Fe3NiP10S2 (P-1) (start: HSE06) was studied in G0W0 from HSE06 with spin-orbit coupling, where its G0W0 class margin equals 0.31 eV and its E_inv (G0W0, negative for inverted bands) equals 0.31 eV.